DFT results

Calculations on Ti4Zr2CoRh5 (I4/mmm) with MACE-MPA-0 (machine-learned potential) yield an energy of formation of -0.71 eV per atom.

Calculations on orthorhombic SnTi3 (Pmmn) with r2SCAN meta-GGA yield an energy of formation of -0.32 eV per atom.

In experiments on BaO (Fm-3m), the formation enthalpy is -553.5 kJ/mol, or -2.868 eV/atom. Calculations on hexagonal BaO (P63/mmc) with HSE06 hybrid DFT yield an energy of formation of -2.54 eV per atom.

Calculations on LaSc2In3 (P4/mmm) with r2SCAN meta-GGA yield an energy of formation of -0.57 eV per atom.